1. Ru (21-30) grain boundary: r2SCAN (VASP, on a learned potential's structure, mesh ang: 32) grain boundary excess energy 1.922 J m⁻²
2. clean Σ5(210) Mo GB: r²SCAN grain boundary excess energy 2.241 J m⁻², grain boundary excess volume 0.272 Å
3. a Σ11(113) grain boundary in Cu: PET-MAD (a learned potential) grain boundary excess energy 0.34 J m⁻², grain boundary excess volume 0.152 Å